First-principles data

Crystal  Symmetry  System  Method  Cleavage energy [J/m2]
As2Se3  P21/c  sheet, 3 layers  PBE+D3(BJ)  0.48